DD-PBE0 on HSE06 geometries run on ferroelectric orthorhombic HfO2, F–C defect pair (F_O–C_O), charge +2, spin 1/2, on the O site with 3 Hf at a mean 2.10 Å and the O site with 3 Hf at a mean 2.10 Å, about C1 symmetry, nucleus: Hf with 7 O at 2.04 to 2.21 Å and 1 C at 2.85 Å, 2.85 Å from the atom with the most spin (remark: the electron may be partly the host's own; the isotropic part lacks core polarization) finished: Hf-177 isotropic HFCC = 7.32 MHz, ¹⁷⁷Hf anisotropic hyperfine parameter b (A∥ = a + 2b) = 1.19 MHz
HSE06 + one-dimensional multiphonon theory run on α-quartz SiO2 [#154], Zr–Al defect pair (Zr_Si–Al_Si), net spin 2 μB at charge +1 and 1 μB at charge 0, in a metastable form at charge +1 (remark: the same atoms are lower as another defect; from an extrapolated curve; such values missed their lab check badly, and real capture can be far faster) finished: direct non-radiative multiphonon capture cross-section for holes at 300 K, defect initially in charge state 0 = 4.4e-19 cm², direct non-radiative multiphonon capture cross-section for holes at 150 K, defect initially in charge state 0 = 7.7e-21 cm², direct non-radiative multiphonon capture cross-section for holes at 450 K, defect initially in charge state 0 = 2.3e-18 cm², hole capture coefficient Cp at 300 K by direct multiphonon capture, initial charge state 0 = 2.5e-12 cm³/s, activation energy of the hole capture cross section near 300 K for charge state 0 = 0.12 eV